Computed values

| Crystal | Method | Energy from the start [eV] |
|---|---|---|
| HfO2: monoclinic HfO2 with 1 Si and 2 H added, and 1 Hf and 1 O removed, in charge state −2, structure e6808a | r2SCAN | -1.84 |
| Si: silicon with 1 B and 1 F added, and 3 Si removed, in charge state −1, structure 16afdf | r2SCAN | -0.89 |
| SiO2: α-quartz with 2 H added, in charge state +2, structure 729020 | r2SCAN | -0.20 |
| ZrO2: monoclinic ZrO2 with 1 C, 1 N and 1 H added, and 1 O removed, structure 9e8b11 | PBEsol | -2.89 |
| GaN: GaN with 3 N removed, in charge state +2, structure eaae89 | PBEsol | -0.28 |